Calculated properties

A surface Ru atom (bonded to 9 Ru, and to Se of the adsorbate; 1.2 Å below the adsorbate-free surface's top heavy atom) beside intact adsorbed H2Se on O(2×2)/Ru(0001) surface with hcp-site O at 1/4 ML coverage (adsorbed at a surface density of 0.99 × 10¹⁴ per cm²) was studied in PBEsol ΔSCF on r²SCAN+rVV10 geometries (remark: its lab check passed, but had no case like this; at best metastable, as a reacted form is lower), where its Ru 3d5/2 BE (vs. EF, one-point calibration to experiment) equals 279.67 eV and its ΔBE(Ru 3d5/2) vs. the substrate peak equals -0.32 eV.